Relaxed structures from a DFT study of the reaction O-V(C5H5)* + H2O → O-V(OH)* + CpH (co-reactant's ligand exchange; following O-H* + VCp2 → O-V(C5H5)* + CpH; the grafted V is bonded to one O and one OH of the surface) on α-cristobalite SiO2(101) with 4.9 single silanols per nm²

They can include metastable forms and reference structures, such as a clean host or a free molecule. Learned potentials proposed many of the starting structures, and made any amorphous part.

A slab (C5H20O64Si32V, net moment 3 μB), relaxed in r2SCAN+rVV10 with the first 40 atoms held:
122
Lattice="12.8567 0 0 -2.0524 12.6918 0 0 0 25" pbc="T T F"
H 7.08 2.814 6
H 3.353 5.987 6
H -0.375 9.16 6
H 8.755 12.333 6
H 1.73 0.184 6.474
H 10.859 3.357 6.474
H 7.132 6.53 6.474
H 3.405 9.703 6.474
O 5.86 1.102 7.332
O 2.133 4.275 7.332
O 11.262 7.448 7.332
O 7.535 10.621 7.332
Si 6.589 2.542 7.355
Si 2.862 5.715 7.355
Si -0.866 8.888 7.355
Si 8.264 12.061 7.355
Si 2.254 0.295 7.843
O 9.267 0.518 7.774
Si 11.383 3.467 7.843
O 5.539 3.691 7.774
Si 7.656 6.64 7.843
O 1.812 6.864 7.774
Si 3.929 9.813 7.843
O 10.941 10.037 7.774
O 0 2.816 7.898
O 9.129 5.989 7.898
O 5.402 9.162 7.898
O 1.675 12.335 7.898
Si 5.232 0.017 8.345
O 2.383 1.84 8.29
Si 1.505 3.19 8.345
O 11.512 5.013 8.29
Si 10.634 6.363 8.345
O 7.785 8.186 8.29
Si 6.907 9.536 8.345
O 4.058 11.358 8.29
O 7.806 2.577 8.414
O 4.078 5.75 8.414
O 0.351 8.923 8.414
O 9.481 12.096 8.414
Si 1.653 8.068 8.849
Si 9.097 1.719 8.85
O 10.407 2.667 8.866
Si 5.375 4.889 8.856
O 6.68 5.845 8.862
O 2.954 9.022 8.865
Si 10.781 11.241 8.859
O -0.773 12.193 8.863
O 5.28 0.671 9.807
O 1.535 3.803 9.837
O 10.66 6.971 9.842
O 6.935 10.177 9.823
O 8.834 1.157 10.341
O 5.158 4.327 10.35
O 1.469 7.514 10.357
O 10.611 10.698 10.377
Si 4.563 0.475 11.23
O 5.506 8.483 11.229
O 1.703 11.75 11.199
O 0.024 2.202 11.285
Si 0.891 3.575 11.295
O 9.189 5.304 11.258
Si 9.994 6.71 11.285
Si 6.266 9.913 11.261
O 3.575 1.703 11.5
O -0.1 4.825 11.599
O 8.996 7.935 11.623
O 5.226 11.1 11.599
Si 9.339 1.315 11.868
Si 5.621 4.498 11.894
Si 1.95 7.759 11.883
Si 11.041 10.918 11.927
O 10.808 0.672 11.993
O 7.103 3.879 12.081
O 3.41 7.147 12.158
O 2.051 9.334 12.239
O -0.329 10.346 12.213
O 9.475 2.871 12.303
O 5.765 6.067 12.283
Si 1.227 10.714 12.342
O 5.727 0.434 12.352
Si 12.304 1.151 12.378
Si 8.637 4.253 12.369
O 11.143 6.695 12.429
Si 4.974 7.465 12.382
O 7.429 9.933 12.387
O -1.742 12.474 12.35
O 2.008 3.55 12.451
Si -0.325 5.933 12.749
Si 4.969 12.242 12.721
O 8.312 0.516 12.837
Si 3.346 2.666 12.814
O 0.886 7.001 12.842
Si 8.747 9.07 12.753
O 10.01 10.077 12.85
O 4.587 3.733 12.853
O 8.815 4.952 13.836
O 5.209 8.172 13.834
O 1.554 11.42 13.803
O 12.349 1.791 13.865
H -0.355 2.735 13.972
H 2.504 11.431 14.034
O 3.176 1.807 14.117
O 4.544 11.512 14.123
O -0.497 5.163 14.184
H 6.114 8.136 14.172
O 8.396 8.351 14.173
H 8.747 7.465 14.314
H 4.917 10.641 14.298
H 9.569 4.665 14.359
H 0.157 5.349 14.861
V 2.569 0.237 15.092
H 10.525 12.179 15.441
H -0.526 10.265 15.96
C -1.433 12.297 16.027
C -0.484 11.286 16.312
C 1.056 0.81 16.647
H 0.547 1.76 16.607
C 0.557 11.862 17.082
C 2.287 0.541 17.293
H 1.436 11.354 17.451
H 2.89 1.255 17.833

A slab (C5H20O64Si32V, net moment 3 μB), relaxed in r2SCAN+rVV10 with the first 40 atoms held:
122
Lattice="12.8567 0 0 -2.0524 12.6918 0 0 0 25" pbc="T T F"
H 7.08 2.814 6
H 3.353 5.987 6
H -0.375 9.16 6
H 8.755 12.333 6
H 1.73 0.184 6.474
H 10.859 3.357 6.474
H 7.132 6.53 6.474
H 3.405 9.703 6.474
O 5.86 1.102 7.332
O 2.133 4.275 7.332
O 11.262 7.448 7.332
O 7.535 10.621 7.332
Si 6.589 2.542 7.355
Si 2.862 5.715 7.355
Si -0.866 8.888 7.355
Si 8.264 12.061 7.355
Si 2.254 0.295 7.843
O 9.267 0.518 7.774
Si 11.383 3.467 7.843
O 5.539 3.691 7.774
Si 7.656 6.64 7.843
O 1.812 6.864 7.774
Si 3.929 9.813 7.843
O 10.941 10.037 7.774
O 0 2.816 7.898
O 9.129 5.989 7.898
O 5.402 9.162 7.898
O 1.675 12.335 7.898
Si 5.232 0.017 8.345
O 2.383 1.84 8.29
Si 1.505 3.19 8.345
O 11.512 5.013 8.29
Si 10.634 6.363 8.345
O 7.785 8.186 8.29
Si 6.907 9.536 8.345
O 4.058 11.358 8.29
O 7.806 2.577 8.414
O 4.078 5.75 8.414
O 0.351 8.923 8.414
O 9.481 12.096 8.414
Si 9.101 1.72 8.852
O 10.407 2.671 8.865
Si 5.376 4.89 8.86
O 6.679 5.847 8.862
Si 1.651 8.066 8.852
O 2.953 9.021 8.865
Si 10.782 11.241 8.856
O -0.773 12.194 8.863
O 5.273 0.668 9.809
O 1.531 3.822 9.828
O 10.645 6.996 9.829
O 6.925 10.174 9.826
O 8.87 1.151 10.347
O 5.18 4.33 10.361
O 1.453 7.51 10.357
O 10.615 10.695 10.373
Si 4.545 0.478 11.227
O -0.005 2.209 11.22
O 5.458 8.515 11.244
O 1.693 11.747 11.206
Si 0.852 3.591 11.27
O 9.155 5.358 11.253
Si 9.963 6.763 11.268
Si 6.238 9.934 11.26
O 3.548 1.702 11.485
O -0.137 4.836 11.576
O 8.969 7.996 11.592
O 5.214 11.143 11.578
Si 9.329 1.362 11.884
Si 5.601 4.521 11.917
Si 1.902 7.739 11.896
Si 11.032 10.934 11.921
O 10.801 0.747 12.105
O 7.087 3.938 12.172
O 3.37 7.147 12.173
O 2.012 9.318 12.249
O -0.346 10.364 12.246
O 9.451 2.925 12.268
O 5.719 6.093 12.295
Si 1.216 10.71 12.349
O -1.731 12.502 12.304
O 5.702 0.457 12.358
Si 12.328 1.185 12.362
O 1.969 3.554 12.429
Si 8.633 4.314 12.39
O 11.118 6.774 12.401
Si 4.927 7.49 12.394
O 7.393 9.964 12.395
Si -0.398 5.929 12.74
Si 8.722 9.109 12.745
Si 4.955 12.273 12.711
O 8.286 0.562 12.836
Si 3.305 2.675 12.788
O 4.549 3.734 12.848
O 0.837 6.974 12.843
O 9.977 10.129 12.847
O 12.482 1.915 13.814
O 5.164 8.203 13.844
O 1.578 11.418 13.806
O 8.883 4.998 13.851
H 2.535 11.42 14.015
O 3.085 1.802 14.084
O -0.719 5.176 14.148
O 4.535 11.525 14.107
H -0.394 4.272 14.237
H 9.79 4.949 14.181
H 6.066 8.153 14.188
O 8.387 8.377 14.16
H 0.454 1.747 14.286
H 8.74 7.492 14.301
H 4.912 10.653 14.274
V 2.59 0.207 15.073
H 10.52 12.123 15.348
H -0.524 10.229 15.892
C -1.446 12.254 15.944
C -0.499 11.247 16.251
C 1.018 0.768 16.585
H 0.486 1.708 16.584
C 0.512 11.824 17.059
C 2.232 0.5 17.265
H 1.382 11.318 17.45
H 2.81 1.214 17.833

A slab (C5H20O64Si32V, net moment 3 μB), relaxed in r2SCAN+rVV10 with the first 40 atoms held:
122
Lattice="12.8567 0 0 -2.0524 12.6918 0 0 0 25" pbc="T T F"
H 7.08 2.814 6
H 3.353 5.987 6
H -0.375 9.16 6
H 8.755 12.333 6
H 1.73 0.184 6.474
H 10.859 3.357 6.474
H 7.132 6.53 6.474
H 3.405 9.703 6.474
O 5.86 1.102 7.332
O 2.133 4.275 7.332
O 11.262 7.448 7.332
O 7.535 10.621 7.332
Si 6.589 2.542 7.355
Si 2.862 5.715 7.355
Si -0.866 8.888 7.355
Si 8.264 12.061 7.355
Si 2.254 0.295 7.843
O 9.267 0.518 7.774
Si 11.383 3.467 7.843
O 5.539 3.691 7.774
Si 7.656 6.64 7.843
O 1.812 6.864 7.774
Si 3.929 9.813 7.843
O 10.941 10.037 7.774
O 0 2.816 7.898
O 9.129 5.989 7.898
O 5.402 9.162 7.898
O 1.675 12.335 7.898
Si 5.232 0.017 8.345
O 2.383 1.84 8.29
Si 1.505 3.19 8.345
O 11.512 5.013 8.29
Si 10.634 6.363 8.345
O 7.785 8.186 8.29
Si 6.907 9.536 8.345
O 4.058 11.358 8.29
O 7.806 2.577 8.414
O 4.078 5.75 8.414
O 0.351 8.923 8.414
O 9.481 12.096 8.414
Si 9.102 1.72 8.853
O 10.406 2.672 8.864
Si 5.376 4.889 8.861
O 6.679 5.847 8.862
Si 1.651 8.065 8.851
O 2.953 9.021 8.865
Si 10.782 11.24 8.855
O -0.773 12.194 8.863
O 5.27 0.669 9.809
O 1.527 3.832 9.823
O 10.642 6.998 9.828
O 6.921 10.173 9.826
O 8.89 1.151 10.352
O 5.176 4.329 10.362
O 1.452 7.508 10.356
O 10.615 10.688 10.37
Si 4.539 0.481 11.226
O -0.007 2.216 11.21
O 1.687 11.751 11.206
Si 0.843 3.603 11.261
O 9.136 5.373 11.252
Si 9.953 6.773 11.264
O 5.448 8.523 11.251
Si 6.232 9.941 11.262
O 3.542 1.707 11.485
O -0.151 4.845 11.568
O 8.964 8.011 11.584
O 5.213 11.155 11.575
Si 9.332 1.376 11.893
Si 5.591 4.523 11.92
Si 1.895 7.741 11.896
Si 11.029 10.938 11.917
O 10.804 0.774 12.152
O 7.077 3.943 12.179
O 3.363 7.15 12.18
O 2.006 9.321 12.242
O -0.35 10.366 12.25
O 9.444 2.942 12.265
O 5.709 6.096 12.292
Si 1.212 10.712 12.348
O -1.73 12.508 12.282
O 5.695 0.463 12.359
Si 12.342 1.197 12.366
O 1.961 3.571 12.418
Si 8.622 4.327 12.391
O 11.106 6.781 12.4
Si 4.919 7.494 12.398
O 7.386 9.972 12.397
Si -0.41 5.935 12.736
Si 8.717 9.118 12.742
Si 4.952 12.284 12.709
O 8.281 0.576 12.835
Si 3.289 2.682 12.783
O 0.826 6.978 12.839
O 9.971 10.14 12.845
O 4.539 3.734 12.85
O -0.31 1.922 13.815
O 1.583 11.417 13.805
O 8.875 5.012 13.851
O 5.16 8.201 13.85
H 2.54 11.409 14.014
O 3.03 1.815 14.077
O -0.732 5.179 14.142
O 4.533 11.536 14.105
H 0.589 1.867 14.176
H -0.408 4.276 14.235
H 9.783 4.962 14.18
H 6.063 8.15 14.192
O 8.384 8.38 14.155
H 8.742 7.496 14.295
H 4.924 10.672 14.284
V 2.617 0.2 15.09
H 10.547 12.19 15.401
H -0.541 10.236 15.891
C -1.409 12.284 15.989
C -0.483 11.248 16.264
C 1.095 0.775 16.642
H 0.595 1.733 16.647
C 0.557 11.786 17.062
C 2.314 0.467 17.295
H 1.42 11.252 17.43
H 2.921 1.157 17.862

A slab (C5H20O64Si32V, net moment 3 μB), relaxed in r2SCAN+rVV10 with the first 40 atoms held:
122
Lattice="12.8567 0 0 -2.0524 12.6918 0 0 0 25" pbc="T T F"
H 7.08 2.814 6
H 3.353 5.987 6
H -0.375 9.16 6
H 8.755 12.333 6
H 1.73 0.184 6.474
H 10.859 3.357 6.474
H 7.132 6.53 6.474
H 3.405 9.703 6.474
O 5.86 1.102 7.332
O 2.133 4.275 7.332
O 11.262 7.448 7.332
O 7.535 10.621 7.332
Si 6.589 2.542 7.355
Si 2.862 5.715 7.355
Si -0.866 8.888 7.355
Si 8.264 12.061 7.355
Si 2.254 0.294 7.843
O 9.266 0.518 7.774
Si 11.383 3.467 7.843
O 5.539 3.691 7.774
Si 7.656 6.64 7.843
O 1.812 6.864 7.774
Si 3.929 9.813 7.843
O 10.942 10.037 7.774
O 0 2.816 7.898
O 9.129 5.989 7.898
O 5.402 9.162 7.898
O 1.675 12.335 7.898
Si 5.232 0.017 8.345
O 2.383 1.84 8.29
Si 1.505 3.19 8.345
O 11.512 5.013 8.29
Si 10.634 6.363 8.345
O 7.785 8.186 8.29
Si 6.907 9.536 8.345
O 4.058 11.358 8.29
O 7.806 2.577 8.414
O 4.078 5.75 8.414
O 0.351 8.923 8.414
O 9.48 12.096 8.414
Si 9.105 1.72 8.851
O 10.407 2.676 8.865
Si 5.376 4.889 8.854
O 6.678 5.847 8.864
Si 1.652 8.067 8.858
O 2.956 9.019 8.862
Si 10.78 11.238 8.854
O -0.778 12.196 8.862
O 5.273 0.68 9.808
O 1.52 3.826 9.829
O 10.646 7.003 9.825
O 6.905 10.173 9.83
O 5.182 4.298 10.345
O 8.921 1.147 10.354
O 1.47 7.515 10.367
O 10.583 10.664 10.351
O 1.707 11.702 11.144
Si 4.538 0.422 11.214
O 9.147 5.378 11.246
O 0.014 2.213 11.255
Si 0.84 3.608 11.272
Si 9.958 6.782 11.262
O 5.451 8.533 11.284
Si 6.238 9.946 11.277
O 3.527 1.644 11.512
O -0.143 4.847 11.598
O 8.956 8.008 11.585
O 5.223 11.163 11.614
Si 9.381 1.385 11.888
Si 5.626 4.511 11.889
Si 1.911 7.768 11.91
Si 11.067 10.893 11.883
O -0.322 10.295 12.136
O 10.838 0.77 12.182
O 9.489 2.953 12.246
O 7.105 3.925 12.161
O 5.725 6.081 12.24
O 3.371 7.141 12.204
O -1.691 12.467 12.233
O 2.034 9.33 12.277
O 5.697 0.465 12.353
Si 12.392 1.149 12.388
O 1.99 3.59 12.413
Si 8.648 4.325 12.381
O 11.109 6.792 12.398
Si 4.931 7.474 12.408
O 7.404 9.989 12.401
Si 1.223 10.741 12.387
Si 3.312 2.702 12.721
Si -0.403 5.96 12.747
Si 8.733 9.126 12.738
Si 4.973 12.332 12.697
O 8.307 0.608 12.831
O 4.575 3.712 12.828
O 0.84 6.987 12.848
O 10.002 10.12 12.834
O 1.557 11.509 13.738
O 8.888 4.997 13.847
O -0.213 1.805 13.859
O 5.21 8.098 13.885
H 3.25 0.932 14.081
O 3.008 1.875 14.089
H 0.7 1.756 14.177
H 9.798 4.96 14.173
O -0.745 5.231 14.164
H 6.137 8.107 14.162
O 8.379 8.397 14.154
O 4.633 11.642 14.171
H -0.328 4.382 14.344
H 8.777 7.538 14.326
H 5.345 11.127 14.566
V 2.789 10.878 15.149
H 2.87 7.957 15.464
C 2.777 8.846 16.07
H 0.573 9.208 16.112
C 1.566 9.505 16.416
H 4.898 9.302 16.578
C 3.854 9.568 16.651
C 1.9 10.651 17.183
C 3.315 10.686 17.334
H 1.203 11.375 17.58
H 3.875 11.436 17.873

A slab (C5H20O64Si32V, net moment 3 μB), relaxed in r2SCAN+rVV10 with the first 40 atoms held:
122
Lattice="12.8567 0 0 -2.0524 12.6918 0 0 0 25" pbc="T T F"
H 7.08 2.814 6
H 3.353 5.987 6
H -0.375 9.16 6
H 8.755 12.333 6
H 1.73 0.184 6.474
H 10.859 3.357 6.474
H 7.132 6.53 6.474
H 3.405 9.703 6.474
O 5.86 1.102 7.332
O 2.133 4.275 7.332
O 11.262 7.448 7.332
O 7.535 10.621 7.332
Si 6.589 2.542 7.355
Si 2.862 5.715 7.355
Si -0.866 8.888 7.355
Si 8.264 12.061 7.355
Si 2.254 0.294 7.843
O 9.266 0.518 7.774
Si 11.383 3.467 7.843
O 5.539 3.691 7.774
Si 7.656 6.64 7.843
O 1.812 6.864 7.774
Si 3.929 9.813 7.843
O 10.942 10.037 7.774
O 0 2.816 7.898
O 9.129 5.989 7.898
O 5.402 9.162 7.898
O 1.675 12.335 7.898
Si 5.232 0.017 8.345
O 2.383 1.84 8.29
Si 1.505 3.19 8.345
O 11.512 5.013 8.29
Si 10.634 6.363 8.345
O 7.785 8.186 8.29
Si 6.907 9.536 8.345
O 4.058 11.358 8.29
O 7.806 2.577 8.414
O 4.078 5.75 8.414
O 0.351 8.923 8.414
O 9.48 12.096 8.414
Si 9.106 1.72 8.851
O 10.407 2.676 8.864
Si 5.376 4.889 8.854
O 6.678 5.848 8.864
Si 1.651 8.067 8.858
O 2.956 9.018 8.862
Si 10.781 11.238 8.854
O -0.778 12.196 8.862
O 5.273 0.68 9.807
O 1.521 3.826 9.829
O 10.647 7.004 9.825
O 6.903 10.172 9.831
O 5.183 4.298 10.345
O 8.921 1.147 10.353
O 1.469 7.516 10.367
O 10.584 10.664 10.351
O 1.71 11.7 11.148
Si 4.538 0.421 11.214
O 9.148 5.379 11.244
O 0.017 2.212 11.254
Si 0.843 3.607 11.272
Si 9.959 6.782 11.261
O 5.452 8.534 11.289
Si 6.238 9.947 11.279
O 3.527 1.642 11.511
O -0.142 4.845 11.598
O 8.957 8.008 11.585
O 5.225 11.165 11.618
Si 9.384 1.386 11.886
Si 5.627 4.51 11.889
Si 1.912 7.767 11.91
Si 11.07 10.892 11.882
O -0.32 10.294 12.136
O 10.841 0.77 12.179
O 9.493 2.954 12.244
O 7.107 3.925 12.159
O 5.726 6.08 12.241
O 3.372 7.138 12.2
O -1.689 12.466 12.233
O 2.036 9.328 12.28
O 5.699 0.468 12.352
Si 12.395 1.148 12.387
O 1.992 3.589 12.413
Si 8.65 4.326 12.379
O 11.11 6.791 12.398
Si 4.931 7.473 12.41
O 7.407 9.991 12.4
Si 1.225 10.739 12.39
Si 3.314 2.7 12.721
Si -0.402 5.959 12.747
Si 8.735 9.126 12.738
Si 4.976 12.337 12.699
O 8.311 0.611 12.83
O 4.578 3.709 12.828
O 0.842 6.985 12.848
O 10.005 10.119 12.834
O 1.559 11.505 13.743
O 8.889 4.997 13.845
O -0.211 1.804 13.858
O 5.205 8.094 13.888
H 3.253 0.93 14.082
O 3.012 1.873 14.09
H 0.7 1.753 14.178
H 9.798 4.959 14.173
O -0.746 5.23 14.164
H 6.132 8.11 14.165
O 8.38 8.398 14.154
O 4.634 11.658 14.176
H -0.327 4.383 14.346
H 8.778 7.539 14.327
H 5.357 11.182 14.6
V 2.796 10.881 15.155
H 2.874 7.962 15.483
C 2.788 8.853 16.087
H 0.585 9.215 16.158
C 1.582 9.515 16.445
H 4.916 9.312 16.56
C 3.873 9.578 16.649
C 1.926 10.664 17.201
C 3.343 10.7 17.335
H 1.235 11.389 17.604
H 3.908 11.45 17.868

A slab (C5H22O65Si32V, net moment 3 μB), relaxed in r2SCAN+rVV10 with the first 40 atoms held:
125
Lattice="12.8567 0 0 -2.0524 12.6918 0 0 0 25" pbc="T T F"
H 7.08 2.814 6
H 3.353 5.987 6
H -0.375 9.16 6
H 8.755 12.333 6
H 1.73 0.184 6.474
H 10.859 3.357 6.474
H 7.132 6.53 6.474
H 3.405 9.703 6.474
O 5.86 1.102 7.332
O 2.133 4.275 7.332
O 11.262 7.448 7.332
O 7.535 10.621 7.332
Si 6.589 2.542 7.355
Si 2.862 5.715 7.355
Si -0.866 8.888 7.355
Si 8.264 12.061 7.355
Si 2.254 0.294 7.843
O 9.266 0.518 7.774
Si 11.383 3.467 7.843
O 5.539 3.691 7.774
Si 7.656 6.64 7.843
O 1.812 6.864 7.774
Si 3.929 9.813 7.843
O 10.942 10.037 7.774
O 0 2.816 7.898
O 9.129 5.989 7.898
O 5.402 9.162 7.898
O 1.675 12.335 7.898
Si 5.232 0.017 8.345
O 2.383 1.84 8.29
Si 1.505 3.19 8.345
O 11.512 5.013 8.29
Si 10.634 6.363 8.345
O 7.785 8.186 8.29
Si 6.907 9.536 8.345
O 4.058 11.358 8.29
O 7.806 2.577 8.414
O 4.078 5.75 8.414
O 0.351 8.923 8.414
O 9.48 12.096 8.414
Si 9.102 1.718 8.851
O 10.406 2.672 8.866
Si 5.377 4.891 8.856
O 6.68 5.846 8.865
Si 1.652 8.071 8.864
O 2.96 9.016 8.86
Si 10.779 11.238 8.853
O -0.778 12.195 8.863
O 5.305 0.673 9.805
O 1.518 3.803 9.842
O 10.642 6.993 9.829
O 6.925 10.175 9.825
O 8.886 1.143 10.348
O 10.562 10.674 10.35
O 5.179 4.322 10.359
O 1.472 7.563 10.391
O 1.726 11.676 11.114
Si 4.555 0.394 11.198
O 5.481 8.492 11.241
O -0.032 2.211 11.262
Si 0.837 3.58 11.286
O 9.164 5.35 11.259
Si 9.962 6.763 11.268
Si 6.246 9.92 11.257
O 3.536 1.623 11.448
O -0.106 4.845 11.624
O 8.953 7.982 11.596
O 5.208 11.117 11.582
Si 9.338 1.351 11.887
Si 5.609 4.512 11.91
Si 1.898 7.823 11.941
Si 11.05 10.894 11.881
O 10.8 0.731 12.143
O -0.336 10.305 12.108
O 7.093 3.941 12.183
O 3.364 7.205 12.229
O 9.452 2.915 12.269
O 5.677 6.072 12.314
O -1.716 12.467 12.252
O 5.702 0.441 12.351
Si 12.341 1.136 12.381
O 1.981 3.499 12.435
Si 8.646 4.308 12.396
O 11.117 6.781 12.399
Si 4.931 7.499 12.41
O 2.004 9.375 12.354
O 7.4 9.97 12.391
Si 1.192 10.792 12.401
Si 3.328 2.635 12.691
Si 8.728 9.111 12.739
Si 4.954 12.26 12.693
O 8.277 0.558 12.829
O 4.568 3.67 12.83
Si -0.389 5.965 12.761
O 9.996 10.106 12.833
O 0.839 7.008 12.864
O 1.427 11.681 13.698
H 3.145 0.722 13.843
O 5.248 8.207 13.848
O 12.545 1.798 13.858
O 8.895 4.976 13.862
O 3.144 1.707 14.026
H 6.171 8.155 14.14
O 4.614 11.509 14.128
H 9.809 4.955 14.176
O -0.742 5.238 14.177
O 8.364 8.392 14.158
H 0.54 1.633 14.275
H 5.03 10.644 14.252
H -0.318 4.394 14.364
H 8.784 7.548 14.355
H 2.83 8.236 15.011
H 4.436 1.255 15.162
V 2.653 11.214 15.299
H 0.426 9.295 15.592
O 4.987 0.639 15.688
H 5.889 0.967 15.651
C 2.626 8.99 15.755
C 1.36 9.535 16.08
H 4.651 9.396 16.61
C 3.591 9.608 16.602
C 1.533 10.487 17.117
C 2.919 10.525 17.444
H 0.754 11.073 17.581
H 3.376 11.152 18.195

A slab (C5H22O65Si32V, net moment 3 μB), relaxed in r2SCAN+rVV10 with the first 40 atoms held:
125
Lattice="12.8567 0 0 -2.0524 12.6918 0 0 0 25" pbc="T T F"
H 7.08 2.814 6
H 3.353 5.987 6
H -0.375 9.16 6
H 8.755 12.333 6
H 1.73 0.184 6.474
H 10.859 3.357 6.474
H 7.132 6.53 6.474
H 3.405 9.703 6.474
O 5.86 1.102 7.332
O 2.133 4.275 7.332
O 11.262 7.448 7.332
O 7.535 10.621 7.332
Si 6.589 2.542 7.355
Si 2.862 5.715 7.355
Si -0.866 8.888 7.355
Si 8.264 12.061 7.355
Si 2.254 0.294 7.843
O 9.266 0.518 7.774
Si 11.383 3.467 7.843
O 5.539 3.691 7.774
Si 7.656 6.64 7.843
O 1.812 6.864 7.774
Si 3.929 9.813 7.843
O 10.942 10.037 7.774
O 0 2.816 7.898
O 9.129 5.989 7.898
O 5.402 9.162 7.898
O 1.675 12.335 7.898
Si 5.232 0.017 8.345
O 2.383 1.84 8.29
Si 1.505 3.19 8.345
O 11.512 5.013 8.29
Si 10.634 6.363 8.345
O 7.785 8.186 8.29
Si 6.907 9.536 8.345
O 4.058 11.358 8.29
O 7.806 2.577 8.414
O 4.078 5.75 8.414
O 0.351 8.923 8.414
O 9.48 12.096 8.414
Si 9.106 1.72 8.85
O 10.406 2.677 8.864
Si 5.376 4.89 8.853
O 6.677 5.849 8.865
Si 1.65 8.066 8.857
O 2.958 9.015 8.862
Si 10.782 11.237 8.857
O -0.779 12.198 8.861
O 5.267 0.675 9.81
O 1.522 3.839 9.821
O 10.646 7.005 9.825
O 6.896 10.177 9.83
O 5.185 4.3 10.347
O 8.928 1.148 10.353
O 1.461 7.503 10.36
O 10.599 10.666 10.357
Si 4.54 0.422 11.224
O 0.028 2.215 11.242
O 9.133 5.395 11.246
O 1.713 11.705 11.182
Si 0.84 3.617 11.261
Si 9.955 6.792 11.26
O 5.452 8.551 11.302
Si 6.235 9.97 11.281
O 3.536 1.657 11.51
O -0.157 4.847 11.584
O 8.959 8.024 11.581
O 5.22 11.182 11.625
Si 9.394 1.399 11.883
Si 5.627 4.51 11.89
Si 1.898 7.771 11.901
Si 11.088 10.895 11.891
O 10.85 0.788 12.185
O 9.499 2.97 12.23
O 7.106 3.93 12.171
O 5.728 6.086 12.236
O 3.36 7.128 12.186
O -0.309 10.298 12.163
O -1.685 12.472 12.234
O 2.039 9.326 12.253
O 5.71 0.486 12.352
Si 12.408 1.158 12.382
O 1.993 3.615 12.397
Si 8.65 4.335 12.379
O 11.103 6.791 12.401
Si 4.915 7.465 12.379
O 7.408 10.009 12.396
Si 1.243 10.742 12.44
Si 3.305 2.716 12.712
Si -0.408 5.956 12.739
Si 8.735 9.143 12.733
Si 4.984 12.356 12.712
O 8.323 0.63 12.834
O 4.575 3.721 12.834
O 0.835 6.981 12.843
O 10.007 10.128 12.838
O -0.186 1.829 13.846
O 8.894 4.998 13.849
O 1.559 11.499 13.785
O 5.162 8.074 13.887
H 3.263 0.977 14.125
H 0.735 1.79 14.145
O 2.965 1.904 14.079
O 8.354 8.41 14.143
H 9.809 4.976 14.162
O -0.741 5.21 14.152
H 6.088 8.18 14.152
O 4.683 11.693 14.198
H -0.371 4.33 14.285
H 8.763 7.557 14.326
H 3.886 8.938 14.694
H 5.442 11.589 14.778
O 3.118 9.352 15.14
V 2.759 11.464 15.423
H 2.804 8.726 15.795
H 4.77 1.692 16.116
H 2.48 0.315 16.392
C 4.665 0.722 16.578
C 3.453 0.003 16.741
H 6.75 0.221 17.207
C 3.654 12.634 17.156
C 1.687 11.477 17.409
H 0.965 10.724 17.69
C 3.086 11.446 17.674
H 3.621 10.657 18.181
